Simulation summary

When HfSi₃O₈ in Immm is calculated with r²SCAN, the formation energy from the elements is -2.99 eV per atom.
When O substituting for C (next to 6 V) in VTaCSi in P-3m1 (1 in 8) is calculated with GGA-PBEsol, the near-Fermi-level density of states (DOS, window half-width ≈ 0.4 eV) is 0.497 states/eV per atom.
We ran HSE on a Li_Ag center in intermetallic Mo₇Ag in C2/m (site fraction 1/4) and found that its substitution energy E_sub is -0.59 eV.
When manganese iron boride (Mn₃FeB₄) in Pm is calculated with r²SCAN+rVV10, the total magnetic moment per atom is 1.02 μB/atom.